Calculated properties

- 4H-SiC, vanadium-on-Si substitution, +1 charged defect on a quasi-cubic Si site of the 4H lattice: r2SCAN distance from V to C (the 4 nearest C) 1.93 Å, stretching force constant between V and C (the 4 nearest C) 12.7 eV/Å²